Calculated properties

When substitutional P on the Si site (P_Si) in y-Y2Si2O7 (lattice site 2e (0.71, 0.25, 0.13), growth environment where the defect forms most readily) is calculated with r2SCAN with HSE06 band edges, the defect formation energy E^f for a mid-gap Fermi level is 0.18 eV.
We ran r2SCAN+U on GeVO4(100) in I4_1md (O termination above GeVO2) and found that its change in distance of the outermost O atoms from the slab midplane on relaxation is 0.01 Å.
We ran r2SCAN with HSE06 band edges on S on F's site in Al2Sn(BO3)2F2 in I41/amd and found that its unpaired-electron count n_unp at a net charge of +2 is 1, its unpaired-electron count n_unp at a net charge of +1 is 0.00, its unpaired-electron count n_unp at a net charge of 0 is 1 and its unpaired-electron count n_unp at a net charge of -1 is 0.00.
We ran r2SCAN with HSE06 band edges on a Zn vacancy (V_Zn) in ordered ZnTe0.125Se0.875 in F-43m (lattice site 16e (0.62, 0.62, 0.62), growth environment where the defect forms most readily) (remark: further charges may be stable) and found that its defect formation energy E^f for a mid-gap Fermi level is 1.35 eV.
When the (010) face of protactinium chloride PaCl5 in C2/c (Cl termination above 2 Cl) is calculated with r2SCAN+rVV10, the change in distance of the outermost Cl atoms from the slab midplane on relaxation is 0.01 Å.
We ran r2SCAN on the (0001) surface of SrLaPd4In2 in P-6m2 (ending in half a plane of Sr over Pd) and found that its WF is 2.19 eV.
When substitutional Li on the Ca site (Li_Ca) in CaTiTeO6 in P312 is calculated with r2SCAN with HSE06 band edges, the acceptor level (0/1-) above E_v is 1.08 eV and the acceptor level (0/1-) below E_c is 3.21 eV.
When WMoO4 in P-1 is calculated with r2SCAN, the N(E_F) with SOC is 0.18 per eV per atom.
When Ag2SiTe3(11-1) in Cc (Ag termination above Ag and Te, from the bulk band edges) is calculated with r2SCAN+rVV10, the ionisation energy is 5.21 eV.
When Mg on Al's site in MgAl2SiN4 in I-42m is calculated with r2SCAN with HSE06 band edges (remark: further charges may be stable), the luminescence band width at room temperature for capture of an electron by the defect with charge 0 is 0.57 eV.
We ran HSE06 on N on O's site next to Ti on Ga's site in beta-Ga2O3 in C2/m (remark: N_O–Ti_Ga(+5) may not be converged; the host may rearrange around N_O–Ti_Ga(+5)) and found that its binding energy of the complex (energy cost of separating the pair) for Fermi level at the host's own trapped hole's level is -1.96 eV.
We ran r2SCAN on the (100) surface of HfNi4P2 in P42/mnm (ending in Ni over Ni and P and, on the other side, ending in Hf over Ni) and found that its average surface energy is 2.32 J m⁻² and its mean tensile surface stress τ (in-plane average) is 0.4 N/m.
We ran r2SCAN on CaSiO3-walstromite(011) (O termination above CaO2) and found that its change in distance of the outermost O atoms from the slab midplane on relaxation is -0.02 Å.
When beta-InSe(0001) (Se termination above In, from the bulk band edges) is calculated with HSE06, the ionisation energy is 5.74 eV.
When the (110) surface of Hg4Te3Se in Pmn21 (ending in HgTe over HgTe and HgTe) is calculated with r2SCAN+rVV10, the γ_surf is 0.22 J m⁻².
We ran r2SCAN on a random mixed crystal of AlP0.369As0.631 in F-43m and found that its volume is 22.0 Å^3/atom.